Simulation summary

crystal, symmetry, system, functional, net moment [μB per atom]
FePt, C2/m, "(1 0 0) surface, 17.3 Å film", DFT (PBEsol), 1.64
Fe₂Ge, P6̄2m, "(101̄0) surface, 11.4 Å film", DFT (PBEsol), 1.43
CoPt₂Cu, P4/mmm, "(1 1 0) surface, 7.6 Å film", DFT (PBEsol), 0.69
Ca₂MnI₆, R3̄, "two-dimensional crystal, 1 layer", r2SCAN+rVV10, 0.56
Ru₂CoNi, P6̄m2, "(112̄0) surface, 7.8 Å film", OFR2, 0.55
zircon-type HoAsO₄, -, -, PBEsol+SOC, 0.65
TaWC₂, -, "film, in (112̄0) orientation,, about 7 Å thick, with Ti for the outermost Ta", r2SCAN meta-GGA, 0.07
Hf2TiVTe8, C2/m, -, DFT-LDA, 0.11